crystal, system, method, remark, result
corundum (aluminum oxide), "carbon on the aluminum site paired with lanthanum on the aluminum site, charge -1, C1 symmetry", HSE06 at r2SCAN's lattice, -, average distance between the defect C atom and 2 neighboring O atoms 1.340 Å
Ru-on-Ru(10-11) thermal ALD (Ru(EtCp)(dmpd) → O2), "doses: 10 Pa for 2 s then 100 Pa for 10 s, with 5 s purges, dmpd: 2,4-dimethylpentadienyl", a mean-field microkinetic model on rev-vdW-DF2 (worse than guessing on published processes), "this model missed its lab check; the model has no sink for the precursor's carbon, so any that stays limits growth; saturation is unsure, as dense layers rebuild the surface; rests on which adsorbates are assumed to crowd each other; the precursor may go on decomposing, so the real window may end far lower; the film may be impure", "lower bound of the atomic layer deposition temperature window, scanned over 50–400 °C 200 °C"